First-principles data

H-Ge(100) (2×1, singly terminated dimer atoms) relative to a-SiO₂ at a surface OH coverage of 4.1 nm⁻², initial uptake of methylsilane with no inhibitor, precursor gas at 10 Pa by transition-state theory on HSE06-D3(BJ)//r²SCAN+rVV10 (no better than guessing on published processes) (remark: r2SCAN+rVV10 missed its lab check on sticking probabilities; first steps on ideal surfaces, not a film's selectivity; one patch of a glass that a learned potential made; the slab has a lower form; this approach missed its lab check on selectivity) => log10 of the uptake rate on H-terminated Ge over that on SiO2 (400 °C) -2.3, log10 of the uptake rate on H-terminated Ge over that on SiO2 (500 °C) -1.9, log10 of the uptake rate on H-terminated Ge over that on SiO2 (600 °C) -1.5